Calculated properties

crystal  case  method  remark  negative of the energy of occupied level 1 relative to vacuum, counted from the highest, degenerate levels grouped [eV]  negative of the energy of occupied level 2 relative to vacuum, counted from the highest, degenerate levels grouped [eV]  negative of the energy of occupied level 3 relative to vacuum, counted from the highest, degenerate levels grouped [eV]  negative of the energy of occupied level 4 relative to vacuum, counted from the highest, degenerate levels grouped [eV]  negative of the energy of occupied level 5 relative to vacuum, counted from the highest, degenerate levels grouped [eV]  negative of the energy of occupied level 6 relative to vacuum, counted from the highest, degenerate levels grouped [eV]
gaseous Cu(nacnac)(N2)  name: (N,N'-dimethyl-2,4-pentanediiminato)(dinitrogen)copper  G0W0@ωB97X-D3(BJ)//ωB97X-D3(BJ)  not checked against measurements  6.8  7.4  8.5  8.7  8.9  9.1
gaseous WF4(OH)  name: tetrafluoro(hydroxo)tungsten  G0W0@ωB97X-D3(BJ)//ωB97X-D3(BJ)  not checked against measurements  9.1  14.0  14.0  14.3  14.8  15.0